DFT (r2SCAN) gives vacancy-mediated germanium diffusion on the scandium sublattice in cubic scandium oxide (space group No. 206) (path: the lowest for long-range travel, charge -2) (remark: a rival form or path lies close; not checked against measurements) an activation volume for migration (positive when the barrier increases with pressure) of -2.4 Å³, a lowest slope of migration energy vs. tensile biaxial strain in the (001) plane among hop orientations of -115 meV/%, a dE_m/dε for in-plane biaxial strain, (001) plane (ε > 0 in tension, max. over orientations) of 148 meV/%, a lowest (signed) strain coefficient of the migration energy among orientations, under uniaxial tension along [110] of -107 meV/% and a maximum strain derivative of the migration barrier over orientations, uniaxial stress along [110] (tensile strain positive) of 98 meV/%. r²SCAN molecular dynamics gives the recoil ejection of F from the surface of Si(110), with one H on each top Si atom, then modified (H replaced by F: 4.8 per nm²) (kick along the outward normal to the F atom, which has 1 F-Si bond to the surface and lies 0.01 Å below the highest atom, 1.25 nm² cell at 0 K, one trajectory after a recoil of 7.096 eV) a change in potential energy ΔU at t = 6.57 fs of 1.31 eV, a change in potential energy ΔU at t = 14.18 fs of 2.89 eV, a change in potential energy ΔU at t = 23.05 fs of 4.06 eV, a change in potential energy ΔU at t = 33.55 fs of 4.91 eV, a change in potential energy ΔU at t = 47.05 fs of 5.57 eV and a change in potential energy ΔU at t = 63.55 fs of 5.87 eV. DFT (r2SCAN) gives Mg on C's site next to O on C's site in C (space group Fd-3m) (charge 0, C1 but nearly Cs symmetry) (remark: the ground state's spin is unsure) an interatomic distance d_O–C from the defect O, averaged over 2 adjacent C atoms of 1.425 Å and a net spin magnetic moment of 2 μ_B. DD-PBE0 on HSE06 geometries gives the $\mathrm{Zr_{Hf}}$-$\mathrm{Zr_{Hf}}$ associate in o-hafnium oxide (space group No. 29) (charge -1, spin 1/2, about C1 symmetry, nucleus: Hf with 7 O at 2.06 to 2.23 Å, 3.51 Å from the atom with the most spin) (remark: the electron may be partly the host's own) an integrated spin magnetization in the atom's Voronoi volume of 0.014 electrons. r²SCAN+rVV10 gives Y-doped layered hexagonal AlN (33.3% of cation sites, layers held flat) (wz (0001) in-plane lattice, ε$_∥$ = 0%, 1 SQS, Al$_{32}$Y$_{16}$N$_{48}$) (remark: not checked against measurements) a unit-cell edge length a of 3.346 Å and a c-axis length of 4.911 Å. ωB97M-V//ωB97X-D3(BJ) predicts that the reactant complex of the gas-phase protolysis Al(CH3CH(CH3)O)(CH3)F + HF → Al(CH3CH(CH3)O)F2 + CH4 (spin-zero state) (remark: not checked against measurements) has a 298 K enthalpy referenced to the isolated reactants of -45.8 kJ/mol. r²SCAN+rVV10 predicts that Hf$_{0.5}$Zr$_{0.5}$O$_2$:Be (Pca2₁, 3.12% cation-site substitution, 1.56% of O sites vacant for charge balance) ((001) thin film, in-plane biaxial strain +2%, one Zr$_{16}$Hf$_{15}$BeO$_{63}$ quasirandom supercell, homogeneous ferroelectric switching along the polar/spacer layer-exchange path) (remark: not checked against measurements) has an energy of the polarization-reversed state with respect to the starting state, for a fixed dopant arrangement of -4.9 meV per formula unit and a P$_s$ = ΔP/2 along the c axis of 40.7 μC/cm². DFT (PBEsol) gives diffusion of the pair of substitutional Mo and a vacancy on Ti sites along the (131) twin boundary in C54 TiSi2 (with a the shortest axis and c the longest) (remark: not checked against measurements) a ΔE$_{seg}$ (reference: same defect in bulk TiSi$_2$, negative = segregation favored) of -1.05 eV. r²SCAN with HSE06 band edges gives a $\mathrm{Pt_{i}}$ center in tetragonal germanium dioxide (chemical potentials referenced to the elemental phases) (remark: a lower state may be missing; not checked against measurements) a formation energy for E$_F$ in the middle of the band gap of 6.63 eV and a favoured charge state with the Fermi energy at the middle of the band gap of 2 e. rev-vdW-DF2//r²SCAN+rVV10 predicts that the etch step (*Ge)2(*GeH)Ge(SH) + H2O(g) + H2O(g) → (*Ge)2(*GeH)Ge(OH) + H2O(g) + H2S(g) (H2O replacing SH, with a second H2O as the proton's relay) on Ge(100)-(2×1):H,SH in which every dimer carries one SH and one H and every SH sits on the same side of the row (one Ge atom whose starting neighbours are S at 2.26, Ge at 2.45, Ge at 2.46 and Ge at 2.50 Å, A = 1.28 nm²) (remark: r2SCAN+rVV10 missed its lab check on barriers) has a ΔE‡ relative to the adsorbed state of 1.23 eV, a transition-state energy relative to the separated reactants of 0.31 eV, a reverse activation barrier relative to the adsorbed products of 0.06 eV and a largest cumulative energy rise from any state to a later one on the reaction and desorption pathway of 1.41 eV. r²SCAN+rVV10 predicts that (Ca, Ti) co-doped layered hexagonal AlN with 8.33% Ca and 8.33% Ti on the cation sites, layers held flat (wz (0001) in-plane lattice, ε$_∥$ = -1%, 1 SQS, Al$_{40}$Ca$_4$Ti$_4$N$_{48}$) has an effective CN of N of 3.3 and a d$_{mean}$(N), bond length of 1.826 Å. HSE06 on r²SCAN+rVV10 geometries predicts that yttrium and molybdenum co-doped HfO$_2$, antipolar orthorhombic phase (Pbca), at 6.25% and 3.12% of cation sites, respectively (zero pressure, one Hf$_{29}$Y$_2$MoO$_{64}$ SQS) (remark: not checked against measurements) has an energy relative to the polar orthorhombic Pca2_1 phase of -11.2 meV per formula unit.